DFT results

- RbHgBiBr$_6$ (P312): DFT (PBEsol) average electron effective mass 0.71 mₑ
- MgSrNF (R3m): r2SCAN meta-GGA average electron effective mass 0.38 mₑ
- CsK$_2$Au$_3$Bi$_2$ (R$\bar{3}$m): SevenNet-l3i5 (machine-learned potential) modulus of rigidity (Hill average) 4.35 GPa, aggregate Young's modulus Y (VRH) 11.62 GPa, stiffness matrix element C11 15.31 GPa, stiffness matrix element C12 8.26 GPa, stiffness matrix element C13 10.20 GPa, stiffness matrix element C33 18.19 GPa
- BaAuAgGe2 (I-4m2): HSE06 hybrid DFT electronic density of states near the Fermi level (within about 0.2 eV) 0.316 states/eV per atom
- Rb$_2$KAlF$_6$ (P$\bar{3}$m1): HSE06 hybrid DFT cell volume per atom 21.3 Å³/atom
- MoSi2-type Zr$_2$Pd: OFR2 electronic density of states near the Fermi level (within about 0.2 eV) 0.666 states/eV per atom, mean Fermi velocity ⟨v$_F$⟩ 4.323 10⁵ m/s
- MgAl$_2$GeN$_4$ (I$\bar{4}$2m): r2SCAN meta-GGA E$_f$ -1.15 eV atom⁻¹
- HfSe$_2$Cl$_2$ (P$\bar{1}$): PET-OMAD-S+D3(BJ) (machine-learned potential) softest optical mode frequency at q = 0 (negative if unstable) 71.95 cm^-1
- KNaLiVSe$_4$ (I$\bar{4}$): WC cell volume per atom 26.7 Å³/atom
- Y$_2$In$_2$Se$_3$S$_3$ (P1): BEEF-vdW E$_f$ -1.25 eV atom⁻¹
- YNiSiN (P4/nmm), lattice parameters set to LaNiSiN values: DFT (PBEsol) electronic density of states near the Fermi level (within about 0.2 eV) 0.436 states/eV per atom
- Zr$_5$SiN$_8$ (R$\bar{3}$m): PET-OMat-S (machine-learned potential) (remark: doubtful: the cell and its end members may not have kept one structure) formation energy referenced to the Fd$\bar{3}$m phases of Si$_3$N$_4$ and Zr$_3$N$_4$ 172.5 meV atom⁻¹
- SrAsH (R3m): PBEsol+D3 elastic-constant Debye temperature T$_D$ 284.2 K
- ZrMoN (P4/nmm), at 8 GPa: DFT (PBEsol) electronic density of states near the Fermi level (within about 0.2 eV) 0.412 states/eV per atom
- CaZnGe (P6$_3$/mmc): DFT (PBEsol) unit cell dimension a 4.247 Å, c lattice constant 8.051 Å, ρ 4.702 g cm⁻³, mean nearest-neighbour (NN) spacing 2.692 Å
- Mg4PdAg (P4/mmm): HSE06 hybrid DFT compression modulus 53 GPa